DFT results

Q: What does r²SCAN give for FrYSe2 (No. 166) (-1.6% [11-20] uniaxial strain) (remark: without LO-TO splitting)?
A: The maximum zone-center phonon frequency (no LO-TO splitting) is 205 cm⁻¹.